DFT results

Crystal, Symmetry, Case, Functional, Remark, Surface energy per unit area [J/m²]
YMgCo2Ni2, Imm2, (103) face, r²SCAN, -, 1.75
ordered PdIn0.5Al0.5, P4/mmm, (001) face, PBEsol, -, 1.35
ordered FeGa0.25Al0.75, Pmmm, (112) face, r²SCAN, -, 1.54
Nb3Mo3SnGe, R3, (10-11) face, r²SCAN, -, 2.36
AgTaWO6, R3, (11-23) surface, r2SCAN+rVV10, may be polar, 1.19
shandite-type Rh3Tl2S2, -, (0001) face, r2SCAN+rVV10, -, 0.78
Y2Ni4ZnSi3, P-4m2, "(103) face, no spin", r²SCAN, -, 1.68
ordered Ba0.5Sr0.5ZrO3, Cmmm, (110) face, r²SCAN, -, 1.29